DFT results

compound; case; functional; remark; result
bare Ru(0001) surface; "reaction Ru(tmm)(CO)3 → Ru(tmm)(CO)2* + CO* (Ru(tmm)(CO)3 = tricarbonyl(trimethylenemethane)ruthenium) at a full inhibitor layer of acetylacetone (enol) (bound by Hacac → C5H7O2* + ½ H2; 2.5 per nm²), in-plane cell area 1.57 nm², pressure of the gas 10 Pa"; transition-state theory on rev-vdW-DF2//r2SCAN+rVV10; "not checked against measurements; from a constrained structure, not a true saddle; the inhibitors move aside, over an unknown barrier; the top may be a constrained point on the way into the layer; with estimated vibrations"; "log10 of the site-normalized net reaction rate in s⁻¹ at 150 °C, with competing channels neglected -7.2; log10 of the site-normalized net reaction rate in s⁻¹ at 250 °C, with competing channels neglected -6.0; log10 of the site-normalized net reaction rate in s⁻¹ at 350 °C, with competing channels neglected -5.2"
Ti segregated at the fcc Cu Σ5 (310)[001] symmetric tilt GB; solute coverage 1.24 atoms/nm²; r2SCAN; this method missed its lab check; ΔE_seg of the lowest-energy segregation site vs. the most stable bulk Cu site (negative = favourable) -0.82 eV